[HSE] Al3IrLa, (100)-cut slab, about 9 Å thick, with indium in place of the outermost aluminum: work function = 3.89 eV
[GGA-PBEsol] FeRuTaSc(110) in F-43m, #216, 4.4 Å thick layer: E_surf = 2.26 J/m2
[MACE-MPA-0 (machine-learned potential)] VNb2TaN4 in P3m1, #156: V/N = 10.4 Å³/atom
[HSE] NiPS(010) in Pca21, #29, 11.0 Å thick layer (remark: doubtful: it includes the strain energy of another functional's geometry): E_surf = 0.11 J/m2
[HSE] HfZr6C2N5 in Imm2: D(E) averaged from about 0.4 eV below to about 0.4 eV above EF = 0.237 states/eV per atom
[MACE-MPA-0+D3(BJ) (machine-learned potential)] CsAu2As in Cmcm: elastic Debye temperature θD = 92.91 K
[GGA-PBEsol] SrIn2Bi in Pmmn, (100) surface, 7.3 Å film: E_surf = 0.45 J/m2
[r²SCAN] CuAlTe2, sheet: lattice constant a = 4.100 Å, b-axis lattice constant = 4.108 Å, geometric thickness (center to center of the outermost atoms) = 3.377 Å
[r²SCAN+rVV10] Cr3Si4 in I4/mmm: D(E) averaged from about 0.4 eV below to about 0.4 eV above EF = 0.356 states/eV per atom
[HSE] GaPd2CaGe(100) in P4/nmm, #129, 8.3 Å thick layer (remark: doubtful: it includes the strain energy of another functional's geometry): E_surf = 1.01 J/m2
[optPBE-vdW] YCu3P2 in P-3m1, (11-20) surface, 7.9 Å film (remark: doubtful): work function = 3.91 eV
[EV93] ordered In1.5Ga0.5NAs(010) in Cm, #8, 5.7 Å thick layer: EA = 3.82 eV
[r²SCAN] ScRhPtIn, (100) film, about 11 Å thick, with Ga for the outermost In: work function = 3.96 eV
[PBEsol+DMFT] NbYSi(001) in I4/mmm, #139, 15.5 Å thick layer: maximum long-time d-shell magnetic moment in the paramagnetic phase = 0.105 μB, largest instantaneous d-shell magnetic moment = 1.725 μB, effective mass enhancement = 1.037
[r²SCAN] Rh3YP(100) in I4mm, #107, 3.9 Å thick layer: work function = 4.13 eV
[r²SCAN+D3(BJ)] Ta2Sr2O7 in Cmcm, #63, oxygen-site hydrogen (site 4 of 5), substituted fraction x = 1/28: substitution energy = 5.34 eV
[HLE17] CdMg2S3(010) in Fdd2, #43, 18.1 Å thick layer: calculated E_gap = 3.40 eV
[PBEsol+D3(BJ)] AlZn2Au4Mg(10-10) in R-3m, #166, 3.9 Å thick layer: work function = 4.27 eV
[r²SCAN] Na2MnH6 in Fm-3m: maximum zone-centre phonon frequency ω_max of the modelled cell = 1782 1/cm, maximum local spin moment = 3.025 μB, isotropic Poisson ratio (VRH) = 0.229, polycrystalline P-wave velocity = 4.905 km/s, vt (polycrystal) = 2.908 km/s, elastic Debye temperature θD = 434.2 K
[GGA-PBEsol] ZnBaO2(100) in Pnma, #62, 6.0 Å thick layer: EA = 1.73 eV
[HSE06+D3(BJ)] BaV2F12 in P1: calculated lowest direct bandgap = 4.981 eV
[PET-OMAD-S (machine-learned potential)] Ti8Si2CN3 in Cm: vt (polycrystal) = 4.705 km/s, elastic Debye temperature θD = 680.7 K
[GGA-PBEsol] SnCu2Te3 in Cm, #8: V/N = 27.9 Å³/atom
[GGA-PBEsol] Ga4YSr in I-4m2, #119 (remark: without LO-TO splitting): highest Γ-point phonon frequency = 253 1/cm
[GGA-PBEsol] Bi6Ca4O13 in Pm, #6, calcium-site potassium, substituted fraction x = 1/8: total spin magnetic moment of the cell = 1 μB, maximum local spin moment = 0.191 μB
[HSE] MnSbTe, neutral manganese monovacancy in a sheet, simulation box of 36 atoms (remark: doubtful): work function = 4.29 eV
[r²SCAN+D3(BJ)] Po6Bi2As4Se3 in C2/m, #12 (remark: doubtful: the gap is so narrow that the bands may be inverted): directional harmonic mean hole mass ⟨1/mh*⟩⁻¹ = 0.172 m_e
[r²SCAN+rVV10] Zn4Pt5Fe(110) in P4/mmm, #123, 7.9 Å thick layer: work function = 4.84 eV
[PET-OMat-S (machine-learned potential)] Hf2ScB6 in P-31m, #162, neutral boron monovacancy, 27-atom cell, chemical potentials of the pure elements: E_form = 3.25 eV
[rev-vdW-DF2] InHf2Ba3O9 in P-3m1, #164, barium-site strontium (site 1 of 2), substituted fraction x = 1/6 (remark: doubtful: it includes the strain energy of another functional's geometry): substitution energy = 0.23 eV
[r²SCAN] AuCa5Si2 in Fmmm, #69, calcium-site sodium (site 2 of 3), substituted fraction x = 1/20: D(E) averaged from about 0.4 eV below to about 0.4 eV above EF = 0.535 states/eV per atom
[r²SCAN] IrNiCuS4 in Imma, #74, neutral native copper interstitial, simulation box of 28 atoms: D(E) averaged from about 0.4 eV below to about 0.4 eV above EF = 0.415 states/eV per atom